Relaxed structures from a DFT study of Ru(CH2CHCH2)2(cod) adsorbed on Ru(0001) precovered with 10.1 H per nm²

They can include metastable forms and reference structures, such as a clean host or a free molecule. Learned potentials proposed many of the starting structures, and made any amorphous part.

A slab (C14H38Ru101), relaxed in rev-vdW-DF2 with the first 50 atoms held:
153
Lattice="13.5531 0 0 -6.7765 11.7373 0 0 0 27.5" pbc="T T F"
Ru 0 1.565 6
Ru 2.711 1.565 6
Ru 5.421 1.565 6
Ru 8.132 1.565 6
Ru 10.842 1.565 6
Ru -1.355 3.912 6
Ru 1.355 3.912 6
Ru 4.066 3.912 6
Ru 6.777 3.912 6
Ru 9.487 3.912 6
Ru -2.711 6.26 6
Ru 0 6.26 6
Ru 2.711 6.26 6
Ru 5.421 6.26 6
Ru 8.132 6.26 6
Ru -4.066 8.607 6
Ru -1.355 8.607 6
Ru 1.355 8.607 6
Ru 4.066 8.607 6
Ru 6.776 8.607 6
Ru -5.421 10.955 6
Ru -2.711 10.955 6
Ru 0 10.955 6
Ru 2.711 10.955 6
Ru 5.421 10.955 6
Ru 1.355 0.782 8.138
Ru 4.066 0.782 8.138
Ru 6.777 0.782 8.138
Ru 9.487 0.782 8.138
Ru 12.198 0.782 8.138
Ru 0 3.13 8.138
Ru 2.711 3.13 8.138
Ru 5.421 3.13 8.138
Ru 8.132 3.13 8.138
Ru 10.843 3.13 8.138
Ru -1.355 5.477 8.138
Ru 1.355 5.477 8.138
Ru 4.066 5.477 8.138
Ru 6.777 5.477 8.138
Ru 9.487 5.477 8.138
Ru -2.711 7.825 8.138
Ru 0 7.825 8.138
Ru 2.711 7.825 8.138
Ru 5.421 7.825 8.138
Ru 8.132 7.825 8.138
Ru -4.066 10.172 8.138
Ru -1.355 10.172 8.138
Ru 1.355 10.172 8.138
Ru 4.066 10.172 8.138
Ru 6.777 10.172 8.138
Ru -0.003 10.958 10.235
Ru -0.003 1.569 10.255
Ru 2.712 1.564 10.268
Ru 5.426 1.569 10.258
Ru 8.133 1.571 10.263
Ru 10.844 1.561 10.274
Ru -1.353 3.911 10.27
Ru 1.357 3.914 10.264
Ru 4.067 3.911 10.272
Ru 6.777 3.915 10.258
Ru 9.487 3.911 10.274
Ru -2.712 6.264 10.271
Ru 0.001 6.258 10.262
Ru 2.716 6.26 10.257
Ru 5.422 6.261 10.265
Ru 8.134 6.261 10.264
Ru -4.064 8.604 10.259
Ru -1.355 8.611 10.26
Ru 1.355 8.611 10.268
Ru 4.066 8.604 10.261
Ru 6.776 8.607 10.272
Ru -2.703 10.945 10.261
Ru -5.417 10.955 10.269
Ru 2.712 10.953 10.265
Ru 5.421 10.951 10.258
Ru 1.335 0.796 12.341
Ru 4.039 0.806 12.339
Ru 6.775 0.782 12.342
Ru -2.684 7.83 12.338
Ru -0.004 7.791 12.316
Ru 9.488 0.799 12.352
Ru 12.232 0.783 12.364
Ru 0.027 3.099 12.365
Ru 2.688 3.116 12.368
Ru 5.441 3.112 12.366
Ru 8.112 3.103 12.366
Ru 10.85 3.127 12.395
Ru -1.342 5.507 12.365
Ru 1.339 5.493 12.367
Ru 4.047 5.488 12.393
Ru 6.776 5.457 12.388
Ru 9.514 5.488 12.394
Ru 2.679 7.817 12.361
Ru 5.425 7.826 12.392
Ru 8.148 7.836 12.395
Ru -4.076 10.18 12.351
Ru -1.34 10.157 12.372
Ru 1.331 10.172 12.359
Ru 4.076 10.185 12.383
Ru 6.782 10.198 12.366
H -1.313 2.322 13.436
H 4.093 2.307 13.432
H 9.444 2.328 13.437
H -2.7 4.711 13.432
H 0.018 4.733 13.421
H 2.688 4.706 13.42
H 5.425 4.679 13.42
H 8.12 4.682 13.413
H 4.037 7.037 13.428
H 6.781 7.041 13.418
H -4.043 7.061 13.432
H -5.401 9.406 13.431
H 2.678 9.387 13.391
H 5.419 9.412 13.427
H -4.047 11.734 13.414
H 4.073 11.719 13.409
C -0.114 11.037 14.142
H 6.68 0.435 14.301
H 0.878 10.567 14.383
C -1.286 10.363 14.719
H -2.206 10.946 14.768
H 9.338 0.345 15.145
H -0.453 8.398 15.198
H 1.482 8.852 15.521
C -1.174 9.166 15.501
H 3.515 9.989 15.497
H -2.113 8.748 15.881
H 4.693 1.14 16.039
C 9.416 0.09 16.218
C 1.629 9.499 16.395
C 2.909 10.319 16.357
H 7.738 1.484 16.531
H 10.278 0.681 16.589
Ru -0.224 10.726 16.673
H -3.021 10.701 16.762
C 8.15 0.539 16.904
C 5.097 0.665 16.939
H 3.517 10.108 17.25
C -2.236 11.174 17.36
H 0.38 8.19 17.542
C 0.98 9.105 17.581
H 5.536 1.359 17.656
C 7.755 0.123 18.187
C -1.586 10.417 18.373
H -1.938 9.396 18.548
H 7.063 0.779 18.72
H 2.884 11.138 18.891
C 1.462 9.478 18.963
C 1.815 10.973 19.096
H 2.332 8.85 19.234
H -1.171 10.91 19.253
H 0.67 9.224 19.684
H 1.66 11.287 20.138

A slab (C14H38Ru101), relaxed in rev-vdW-DF2 with the first 50 atoms held:
153
Lattice="13.5531 0 0 -6.7765 11.7373 0 0 0 27.5" pbc="T T F"
Ru 0 1.565 6
Ru 2.711 1.565 6
Ru 5.421 1.565 6
Ru 8.132 1.565 6
Ru 10.842 1.565 6
Ru -1.355 3.912 6
Ru 1.355 3.912 6
Ru 4.066 3.912 6
Ru 6.777 3.912 6
Ru 9.487 3.912 6
Ru -2.711 6.26 6
Ru 0 6.26 6
Ru 2.711 6.26 6
Ru 5.421 6.26 6
Ru 8.132 6.26 6
Ru -4.066 8.607 6
Ru -1.355 8.607 6
Ru 1.355 8.607 6
Ru 4.066 8.607 6
Ru 6.776 8.607 6
Ru -5.421 10.955 6
Ru -2.711 10.955 6
Ru 0 10.955 6
Ru 2.711 10.955 6
Ru 5.421 10.955 6
Ru 1.355 0.782 8.138
Ru 4.066 0.782 8.138
Ru 6.777 0.782 8.138
Ru 9.487 0.782 8.138
Ru 12.198 0.782 8.138
Ru 0 3.13 8.138
Ru 2.711 3.13 8.138
Ru 5.421 3.13 8.138
Ru 8.132 3.13 8.138
Ru 10.843 3.13 8.138
Ru -1.355 5.477 8.138
Ru 1.355 5.477 8.138
Ru 4.066 5.477 8.138
Ru 6.777 5.477 8.138
Ru 9.487 5.477 8.138
Ru -2.711 7.825 8.138
Ru 0 7.825 8.138
Ru 2.711 7.825 8.138
Ru 5.421 7.825 8.138
Ru 8.132 7.825 8.138
Ru -4.066 10.172 8.138
Ru -1.355 10.172 8.138
Ru 1.355 10.172 8.138
Ru 4.066 10.172 8.138
Ru 6.777 10.172 8.138
Ru -0.003 1.562 10.257
Ru 2.714 1.567 10.256
Ru 5.42 1.562 10.256
Ru 8.132 1.566 10.268
Ru 10.844 1.567 10.269
Ru -1.352 3.914 10.268
Ru 1.359 3.912 10.259
Ru 4.068 3.91 10.268
Ru 6.771 3.919 10.258
Ru 9.489 3.91 10.259
Ru -2.705 6.257 10.257
Ru -0.005 6.259 10.27
Ru 2.715 6.258 10.261
Ru 5.426 6.251 10.268
Ru 8.131 6.262 10.262
Ru -4.065 8.606 10.274
Ru -1.362 8.605 10.26
Ru 1.355 8.605 10.265
Ru 4.073 8.603 10.273
Ru 6.778 8.605 10.257
Ru -2.712 10.949 10.27
Ru -5.416 10.957 10.259
Ru 0.001 10.956 10.26
Ru 2.71 10.953 10.267
Ru 5.424 10.955 10.268
Ru 8.118 3.097 12.319
Ru -1.374 5.492 12.346
Ru 9.498 5.461 12.333
Ru -2.678 7.815 12.336
Ru -0.02 7.842 12.343
Ru 5.417 7.837 12.344
Ru 8.124 7.856 12.345
Ru 1.357 0.792 12.359
Ru 4.068 0.806 12.388
Ru 6.775 0.78 12.362
Ru 9.473 0.789 12.394
Ru 12.211 0.79 12.389
Ru 0.006 3.122 12.364
Ru 2.687 3.122 12.366
Ru 5.445 3.112 12.36
Ru 10.845 3.153 12.363
Ru 1.342 5.466 12.388
Ru 4.072 5.479 12.389
Ru 6.852 5.496 12.426
Ru 2.692 7.837 12.39
Ru -1.327 10.138 12.365
Ru -4.076 10.164 12.364
Ru 1.334 10.155 12.365
Ru 4.068 10.176 12.39
Ru 6.794 10.161 12.355
H 0.021 0.004 13.419
H 2.704 0.011 13.415
H 5.429 0.004 13.409
H 8.105 0.007 13.425
H 10.837 0.004 13.425
H 4.069 2.331 13.428
H -1.346 2.364 13.428
H 9.479 2.371 13.423
H 0.011 4.688 13.415
H 2.693 4.688 13.423
H 5.425 4.67 13.381
H 1.325 7.047 13.42
H 4.082 7.024 13.423
H -2.708 9.361 13.414
H 2.69 9.382 13.433
H 5.455 9.382 13.423
C 8.185 5.199 14.323
H 9.297 5.425 14.332
H 8.679 8.029 14.411
H 7.962 4.196 14.702
C 7.298 6.291 14.685
H -3.121 7.221 14.71
C 7.769 7.633 14.919
H -1.486 5.637 14.963
H 6.285 6.042 15.004
H 7.026 8.398 15.152
H 10.658 3.891 15.535
C -2.997 6.914 15.765
C -1.973 5.809 15.943
C 10.949 4.488 16.418
H -3.683 8.85 16.368
H -1.165 6.138 16.614
Ru 8.549 6.443 16.583
C -3.325 7.88 16.733
H 5.882 7.276 16.799
H -1.859 3.87 16.957
H 6.158 4.815 16.955
H 9.054 3.838 17.347
C 9.731 4.698 17.289
C 6.618 6.856 17.492
C 6.798 5.458 17.567
H 7.517 8.785 17.866
C 7.58 7.716 18.09
C -2.735 7.906 18.121
H -1.713 8.33 18.081
C 9.669 5.641 18.335
H 7.167 4.988 18.479
H -1.768 5.997 18.562
H -3.326 8.598 18.74
C -2.716 6.511 18.777
H 8.942 5.443 19.127
H 7.996 7.482 19.071
H -2.753 6.626 19.87

A slab (C14H38Ru101), relaxed in rev-vdW-DF2 with the first 50 atoms held:
153
Lattice="13.5531 0 0 -6.7765 11.7373 0 0 0 27.5" pbc="T T F"
Ru 0 1.565 6
Ru 2.711 1.565 6
Ru 5.421 1.565 6
Ru 8.132 1.565 6
Ru 10.842 1.565 6
Ru -1.355 3.912 6
Ru 1.355 3.912 6
Ru 4.066 3.912 6
Ru 6.777 3.912 6
Ru 9.487 3.912 6
Ru -2.711 6.26 6
Ru 0 6.26 6
Ru 2.711 6.26 6
Ru 5.421 6.26 6
Ru 8.132 6.26 6
Ru -4.066 8.607 6
Ru -1.355 8.607 6
Ru 1.355 8.607 6
Ru 4.066 8.607 6
Ru 6.776 8.607 6
Ru -5.421 10.955 6
Ru -2.711 10.955 6
Ru 0 10.955 6
Ru 2.711 10.955 6
Ru 5.421 10.955 6
Ru 1.355 0.782 8.138
Ru 4.066 0.782 8.138
Ru 6.777 0.782 8.138
Ru 9.487 0.782 8.138
Ru 12.198 0.782 8.138
Ru 0 3.13 8.138
Ru 2.711 3.13 8.138
Ru 5.421 3.13 8.138
Ru 8.132 3.13 8.138
Ru 10.843 3.13 8.138
Ru -1.355 5.477 8.138
Ru 1.355 5.477 8.138
Ru 4.066 5.477 8.138
Ru 6.777 5.477 8.138
Ru 9.487 5.477 8.138
Ru -2.711 7.825 8.138
Ru 0 7.825 8.138
Ru 2.711 7.825 8.138
Ru 5.421 7.825 8.138
Ru 8.132 7.825 8.138
Ru -4.066 10.172 8.138
Ru -1.355 10.172 8.138
Ru 1.355 10.172 8.138
Ru 4.066 10.172 8.138
Ru 6.777 10.172 8.138
Ru 9.485 3.91 10.247
Ru 0.008 10.956 10.25
Ru 0.001 1.566 10.269
Ru 2.708 1.561 10.257
Ru 5.426 1.567 10.253
Ru 8.127 1.567 10.252
Ru 10.847 1.565 10.262
Ru -1.358 3.916 10.274
Ru 1.358 3.91 10.259
Ru 4.074 3.915 10.258
Ru 6.777 3.907 10.253
Ru -2.706 6.259 10.269
Ru 0.003 6.261 10.267
Ru 2.711 6.262 10.259
Ru 5.422 6.261 10.256
Ru 8.133 6.263 10.26
Ru -4.059 8.602 10.278
Ru -1.352 8.605 10.265
Ru 1.353 8.605 10.272
Ru 4.067 8.605 10.261
Ru 6.777 8.612 10.268
Ru -5.425 10.953 10.272
Ru -2.71 10.952 10.257
Ru 2.711 10.952 10.26
Ru 5.427 10.952 10.266
Ru 4.068 0.778 12.343
Ru 9.494 0.765 12.346
Ru 0.011 3.136 12.348
Ru 1.392 5.466 12.303
Ru 4.041 5.503 12.347
Ru 6.769 5.49 12.347
Ru -2.715 7.831 12.348
Ru 2.734 7.828 12.311
Ru -1.35 10.174 12.345
Ru 1.375 10.156 12.337
Ru 1.379 0.796 12.392
Ru 6.775 0.767 12.41
Ru 12.181 0.786 12.387
Ru 2.703 3.145 12.354
Ru 5.407 3.135 12.412
Ru 8.152 3.139 12.403
Ru 10.848 3.137 12.351
Ru -1.327 5.479 12.358
Ru 9.494 5.472 12.351
Ru 0.023 7.813 12.376
Ru 5.393 7.798 12.366
Ru 8.129 7.8 12.387
Ru -4.041 10.187 12.386
Ru 4.032 10.157 12.36
Ru 6.776 10.171 12.397
H 0 0.006 13.417
H 2.726 0.02 13.448
H 5.411 1.561 13.438
H 8.139 1.556 13.424
H -1.373 2.39 13.432
H 1.363 2.393 13.444
H 4.045 3.938 13.43
H 6.769 3.929 13.423
H 6.738 7.008 13.444
H 9.499 6.995 13.436
H -5.415 9.384 13.412
H -2.667 9.416 13.435
H 5.374 9.36 13.412
H 0.002 10.917 13.43
H 4.025 11.726 13.438
H 9.528 3.936 13.454
H -0.392 4.859 14.475
C -0.976 7.024 14.62
H 1.238 7.291 14.609
C 0.256 7.759 14.689
H 1.519 5.072 14.776
C -1.128 5.602 14.81
H -1.885 7.623 14.755
H 0.219 8.818 14.947
H -2.135 5.219 14.994
H 3.6 5.944 15.217
C 1.669 5.275 15.856
H 2.935 8.059 15.899
C 3.019 5.904 16.157
H 0.291 3.689 16.296
Ru -0.064 6.401 16.618
H -2.866 6.641 16.625
C 0.947 4.447 16.742
C 2.891 7.33 16.726
H 3.594 5.252 16.833
H -1.715 8.802 16.917
C -2.085 6.732 17.387
H 3.755 7.57 17.376
C 1.604 7.542 17.494
C -1.406 7.956 17.537
H 1.294 8.589 17.581
H -2.014 4.597 17.712
C -1.567 5.553 17.995
H 2.199 3.368 18.121
C 1.397 4.131 18.148
C 1.114 6.639 18.464
H -0.938 8.231 18.484
H 0.554 3.667 18.683
H 2.942 5.539 18.781
C 1.86 5.387 18.907
H -1.173 5.586 19.012
H 0.462 7.062 19.234
H 1.702 5.24 19.986

A slab (C14H38Ru101), relaxed in rev-vdW-DF2 with the first 50 atoms held:
153
Lattice="13.5531 0 0 -6.7765 11.7373 0 0 0 27.5" pbc="T T F"
Ru 0 1.565 6
Ru 2.711 1.565 6
Ru 5.421 1.565 6
Ru 8.132 1.565 6
Ru 10.842 1.565 6
Ru -1.355 3.912 6
Ru 1.355 3.912 6
Ru 4.066 3.912 6
Ru 6.777 3.912 6
Ru 9.487 3.912 6
Ru -2.711 6.26 6
Ru 0 6.26 6
Ru 2.711 6.26 6
Ru 5.421 6.26 6
Ru 8.132 6.26 6
Ru -4.066 8.607 6
Ru -1.355 8.607 6
Ru 1.355 8.607 6
Ru 4.066 8.607 6
Ru 6.776 8.607 6
Ru -5.421 10.955 6
Ru -2.711 10.955 6
Ru 0 10.955 6
Ru 2.711 10.955 6
Ru 5.421 10.955 6
Ru 1.355 0.782 8.138
Ru 4.066 0.782 8.138
Ru 6.777 0.782 8.138
Ru 9.487 0.782 8.138
Ru 12.198 0.782 8.138
Ru 0 3.13 8.138
Ru 2.711 3.13 8.138
Ru 5.421 3.13 8.138
Ru 8.132 3.13 8.138
Ru 10.843 3.13 8.138
Ru -1.355 5.477 8.138
Ru 1.355 5.477 8.138
Ru 4.066 5.477 8.138
Ru 6.777 5.477 8.138
Ru 9.487 5.477 8.138
Ru -2.711 7.825 8.138
Ru 0 7.825 8.138
Ru 2.711 7.825 8.138
Ru 5.421 7.825 8.138
Ru 8.132 7.825 8.138
Ru -4.066 10.172 8.138
Ru -1.355 10.172 8.138
Ru 1.355 10.172 8.138
Ru 4.066 10.172 8.138
Ru 6.777 10.172 8.138
Ru 8.133 6.254 10.246
Ru -0.001 1.562 10.263
Ru 2.717 1.564 10.263
Ru 5.427 1.564 10.257
Ru 8.128 1.566 10.27
Ru 10.844 1.566 10.264
Ru -1.352 3.912 10.272
Ru 1.358 3.912 10.262
Ru 4.065 3.909 10.267
Ru 6.774 3.914 10.268
Ru 9.489 3.916 10.273
Ru -2.712 6.261 10.268
Ru 0 6.258 10.252
Ru 2.716 6.26 10.257
Ru 5.419 6.26 10.258
Ru -4.063 8.603 10.269
Ru -1.355 8.609 10.266
Ru 1.356 8.608 10.26
Ru 4.069 8.604 10.267
Ru 6.778 8.604 10.267
Ru -2.707 10.95 10.26
Ru -5.414 10.951 10.279
Ru -0.008 10.954 10.261
Ru 2.714 10.952 10.269
Ru 5.421 10.953 10.266
Ru 6.792 0.764 12.332
Ru -1.346 5.481 12.348
Ru 0.037 7.797 12.304
Ru 8.119 7.799 12.337
Ru -4.077 10.179 12.344
Ru 1.357 10.186 12.323
Ru 1.357 0.811 12.364
Ru 4.058 0.792 12.351
Ru 9.473 0.772 12.361
Ru 12.216 0.793 12.392
Ru 0.025 3.117 12.369
Ru 2.683 3.113 12.367
Ru 5.42 3.108 12.394
Ru 8.135 3.104 12.394
Ru 10.848 3.13 12.39
Ru 1.345 5.488 12.362
Ru 4.072 5.495 12.39
Ru 6.791 5.517 12.363
Ru 9.476 5.502 12.357
Ru -2.694 7.821 12.36
Ru 2.668 7.82 12.367
Ru 5.446 7.814 12.369
Ru 6.777 10.146 12.392
Ru -1.335 10.167 12.376
Ru 4.046 10.184 12.395
H 0.003 0.012 13.42
H 2.739 0.028 13.415
H -1.334 2.344 13.435
H 4.067 2.331 13.431
H 6.774 2.327 13.434
H 9.474 2.341 13.436
H -2.713 4.748 13.415
H 0.012 4.729 13.426
H 2.696 4.709 13.408
H 5.424 4.707 13.405
H 8.129 4.739 13.417
H 4.058 7.03 13.422
H 8.14 9.342 13.421
H 2.663 9.394 13.425
H 5.422 9.376 13.428
H 4.05 11.727 13.428
H -1.816 7.194 14.481
C -2.371 9.368 14.601
H -0.153 9.597 14.634
H -3.273 9.981 14.724
C -1.127 10.085 14.687
H 0.092 7.357 14.85
C -2.548 7.949 14.798
H -1.153 11.144 14.95
H -3.563 7.581 14.969
H 2.198 8.128 15.395
C 0.205 7.557 15.933
H 1.534 10.288 15.979
H -1.239 6.02 16.336
C 1.561 8.14 16.296
H -4.319 9.045 16.546
Ru -1.523 8.742 16.627
C -0.575 6.761 16.798
C 1.452 9.582 16.823
H -3.128 11.181 16.859
H 2.066 7.487 17.025
C -3.559 9.123 17.33
C 0.149 9.84 17.549
H 2.302 9.821 17.491
C -2.858 10.333 17.494
H -0.133 10.897 17.616
H -3.546 6.989 17.668
C -3.087 7.937 17.96
H 0.604 5.664 18.226
C -0.183 6.443 18.221
C -0.404 8.964 18.51
H -2.415 10.605 18.454
H -1.054 5.998 18.726
H 1.37 7.809 18.928
C 0.279 7.691 18.996
H -2.725 7.966 18.988
H -1.067 9.418 19.252
H 0.059 7.556 20.065

A slab (C14H38Ru101), relaxed in rev-vdW-DF2 with the first 50 atoms held:
153
Lattice="13.5531 0 0 -6.7765 11.7373 0 0 0 27.5" pbc="T T F"
Ru 0 1.565 6
Ru 2.711 1.565 6
Ru 5.421 1.565 6
Ru 8.132 1.565 6
Ru 10.842 1.565 6
Ru -1.355 3.912 6
Ru 1.355 3.912 6
Ru 4.066 3.912 6
Ru 6.777 3.912 6
Ru 9.487 3.912 6
Ru -2.711 6.26 6
Ru 0 6.26 6
Ru 2.711 6.26 6
Ru 5.421 6.26 6
Ru 8.132 6.26 6
Ru -4.066 8.607 6
Ru -1.355 8.607 6
Ru 1.355 8.607 6
Ru 4.066 8.607 6
Ru 6.776 8.607 6
Ru -5.421 10.955 6
Ru -2.711 10.955 6
Ru 0 10.955 6
Ru 2.711 10.955 6
Ru 5.421 10.955 6
Ru 1.355 0.782 8.138
Ru 4.066 0.782 8.138
Ru 6.777 0.782 8.138
Ru 9.487 0.782 8.138
Ru 12.198 0.782 8.138
Ru 0 3.13 8.138
Ru 2.711 3.13 8.138
Ru 5.421 3.13 8.138
Ru 8.132 3.13 8.138
Ru 10.843 3.13 8.138
Ru -1.355 5.477 8.138
Ru 1.355 5.477 8.138
Ru 4.066 5.477 8.138
Ru 6.777 5.477 8.138
Ru 9.487 5.477 8.138
Ru -2.711 7.825 8.138
Ru 0 7.825 8.138
Ru 2.711 7.825 8.138
Ru 5.421 7.825 8.138
Ru 8.132 7.825 8.138
Ru -4.066 10.172 8.138
Ru -1.355 10.172 8.138
Ru 1.355 10.172 8.138
Ru 4.066 10.172 8.138
Ru 6.777 10.172 8.138
Ru 0.003 1.57 10.27
Ru 2.711 1.563 10.261
Ru 5.422 1.565 10.261
Ru 8.13 1.566 10.262
Ru 10.841 1.563 10.261
Ru -1.362 3.917 10.273
Ru 1.351 3.915 10.267
Ru 4.067 3.909 10.264
Ru 6.779 3.908 10.261
Ru 9.489 3.915 10.263
Ru -2.706 6.255 10.273
Ru -0.004 6.257 10.257
Ru 2.712 6.257 10.264
Ru 5.426 6.258 10.264
Ru 8.138 6.254 10.258
Ru -4.061 8.606 10.257
Ru -1.353 8.602 10.265
Ru 1.352 8.607 10.265
Ru 4.069 8.607 10.272
Ru 6.78 8.605 10.269
Ru -5.419 10.952 10.268
Ru -2.709 10.956 10.258
Ru -0.002 10.954 10.268
Ru 2.709 10.955 10.269
Ru 5.425 10.954 10.271
Ru -0.022 3.133 12.339
Ru 8.152 3.146 12.344
Ru 10.823 3.115 12.328
Ru 1.352 5.505 12.33
Ru 9.473 5.468 12.316
Ru -2.714 7.833 12.319
Ru 0.002 7.815 12.332
Ru 1.336 0.789 12.396
Ru 4.066 0.761 12.387
Ru 6.8 0.79 12.393
Ru 9.495 0.798 12.358
Ru 12.189 0.798 12.355
Ru 2.692 3.136 12.392
Ru 5.439 3.141 12.391
Ru -1.357 5.476 12.362
Ru 4.051 5.492 12.389
Ru 6.812 5.472 12.364
Ru 2.695 7.816 12.36
Ru 5.427 7.824 12.392
Ru 8.158 7.808 12.354
Ru -4.044 10.142 12.365
Ru -1.379 10.139 12.371
Ru 1.359 10.147 12.39
Ru 4.071 10.17 12.393
Ru 6.775 10.166 12.393
H -0.003 0.022 13.432
H 8.131 0.016 13.424
H 10.84 0.058 13.432
H 1.341 2.355 13.434
H 4.063 2.35 13.407
H 6.797 2.363 13.428
H 2.71 4.687 13.412
H 5.437 4.695 13.415
H 4.046 7.026 13.436
H 6.833 7.014 13.426
H -0.038 9.342 13.431
H -5.372 9.357 13.424
H 2.695 9.376 13.436
H 5.423 9.389 13.444
H -4.055 11.722 13.416
H -1.364 11.723 13.413
H 10.564 3.108 14.443
H -0.766 6.281 14.526
H -0.362 3.869 14.596
H -2.877 7.259 14.66
H 9.883 5.697 14.828
H 1.096 5.9 14.86
C -1.511 5.652 15.049
C -1.255 4.249 15.127
C -2.858 6.321 15.259
C 11.218 3.231 15.361
H 11.677 2.243 15.514
H 2.223 4.939 15.936
C 1.375 5.628 15.888
H -0.412 7.772 16.091
H 9.444 4.199 16.185
C 10.305 3.61 16.54
H 0.739 2.458 16.656
C -3.165 6.686 16.724
C 1.181 6.553 16.943
H 9.294 6.669 16.896
H -2.844 7.723 16.907
H 9.88 2.694 16.975
Ru -0.493 5.129 16.971
C 0.02 7.351 17
C 0.15 2.981 17.413
C -2.485 4.374 17.614
H -0.748 2.463 17.746
C -2.465 5.782 17.713
H 1.814 6.481 17.832
H -0.174 7.92 17.912
H 1.861 4.115 18.078
C 0.799 3.913 18.246
H 11.201 3.814 18.543
H -2.335 6.215 18.709
C 0.052 4.789 19.08
H -0.831 4.429 19.612
H 0.593 5.583 19.6

A slab (H16Ru100), relaxed in rev-vdW-DF2 with the first 50 atoms held:
116
Lattice="13.5531 0 0 -6.7765 11.7373 0 0 0 27.5" pbc="T T F"
Ru 0 1.565 6
Ru 2.711 1.565 6
Ru 5.421 1.565 6
Ru 8.132 1.565 6
Ru 10.842 1.565 6
Ru -1.355 3.912 6
Ru 1.355 3.912 6
Ru 4.066 3.912 6
Ru 6.777 3.912 6
Ru 9.487 3.912 6
Ru -2.711 6.26 6
Ru 0 6.26 6
Ru 2.711 6.26 6
Ru 5.421 6.26 6
Ru 8.132 6.26 6
Ru -4.066 8.607 6
Ru -1.355 8.607 6
Ru 1.355 8.607 6
Ru 4.066 8.607 6
Ru 6.776 8.607 6
Ru -5.421 10.955 6
Ru -2.711 10.955 6
Ru 0 10.955 6
Ru 2.711 10.955 6
Ru 5.421 10.955 6
Ru 1.355 0.782 8.138
Ru 4.066 0.782 8.138
Ru 6.777 0.782 8.138
Ru 9.487 0.782 8.138
Ru 12.198 0.782 8.138
Ru 0 3.13 8.138
Ru 2.711 3.13 8.138
Ru 5.421 3.13 8.138
Ru 8.132 3.13 8.138
Ru 10.843 3.13 8.138
Ru -1.355 5.477 8.138
Ru 1.355 5.477 8.138
Ru 4.066 5.477 8.138
Ru 6.777 5.477 8.138
Ru 9.487 5.477 8.138
Ru -2.711 7.825 8.138
Ru 0 7.825 8.138
Ru 2.711 7.825 8.138
Ru 5.421 7.825 8.138
Ru 8.132 7.825 8.138
Ru -4.066 10.172 8.138
Ru -1.355 10.172 8.138
Ru 1.355 10.172 8.138
Ru 4.066 10.172 8.138
Ru 6.777 10.172 8.138
Ru 8.134 6.255 10.248
Ru 0.002 1.561 10.264
Ru 2.715 1.561 10.261
Ru 5.428 1.563 10.262
Ru 8.13 1.566 10.266
Ru 10.842 1.567 10.267
Ru -1.354 3.911 10.272
Ru 1.357 3.915 10.263
Ru 4.064 3.907 10.266
Ru 6.775 3.914 10.267
Ru 9.49 3.914 10.271
Ru -2.709 6.261 10.259
Ru -0.001 6.261 10.256
Ru 2.712 6.261 10.255
Ru 5.42 6.26 10.255
Ru -4.064 8.603 10.265
Ru -1.354 8.609 10.267
Ru 1.355 8.609 10.268
Ru 4.065 8.604 10.27
Ru 6.78 8.607 10.266
Ru -2.705 10.95 10.259
Ru -5.418 10.954 10.272
Ru -0.005 10.952 10.251
Ru 2.713 10.954 10.265
Ru 5.424 10.951 10.267
Ru 6.782 0.741 12.341
Ru -2.694 7.833 12.327
Ru -0.008 7.827 12.323
Ru 8.142 7.806 12.342
Ru -1.344 10.164 12.323
Ru 1.328 10.179 12.339
Ru 1.361 0.81 12.368
Ru 4.068 0.765 12.362
Ru 9.473 0.773 12.36
Ru 12.215 0.793 12.39
Ru 0.027 3.115 12.368
Ru 2.683 3.113 12.367
Ru 5.421 3.108 12.391
Ru 8.134 3.105 12.393
Ru 10.846 3.132 12.392
Ru -1.357 5.515 12.362
Ru 1.34 5.491 12.361
Ru 4.073 5.496 12.385
Ru 6.79 5.515 12.359
Ru 9.491 5.515 12.361
Ru 2.668 7.822 12.369
Ru 5.443 7.815 12.366
Ru -4.027 10.146 12.364
Ru 6.782 10.146 12.393
Ru 4.046 10.179 12.393
H 0.008 0.007 13.416
H -1.333 2.347 13.432
H 4.064 2.329 13.418
H 6.769 2.324 13.423
H 9.466 2.345 13.435
H 0.014 4.734 13.415
H 2.701 4.712 13.4
H 5.421 4.711 13.402
H 8.131 4.739 13.405
H -2.713 4.753 13.415
H 4.059 7.022 13.419
H -5.388 9.352 13.416
H 2.66 9.386 13.421
H 5.428 9.374 13.423
H -4.023 11.723 13.416
H 4.051 11.725 13.424
